* Co4GaGeAs2 in Pm: r²SCAN+rVV10 maximum on-site magnetic moment 1.00 Bohr magnetons, magnetisation μ0M 0.00 T, absolute spin polarisation at the Fermi level 0.00 %